compound	symmetry	system	functional	remark	result
monoclinic ordered Mg0.375Cd0.625Te	Pm	neutral V_Mg (site 2 of 3), 32-atom supercell	r²SCAN	doubtful: a missing or small moment may come from starting with too little spin, or none	theoretical widest gap near the Fermi level 1.627 eV; theoretical gap between filled and empty levels 0.000 eV
YHfIr2	P4/mmm	Ti substituting for Hf, 1 in 8	r²SCAN	-	lattice constant a 3.198 Å; lattice constant c 7.232 Å; mean distance from the doped site to its 8 nearest neighbours 2.726 Å; change in volume per atom -0.900 %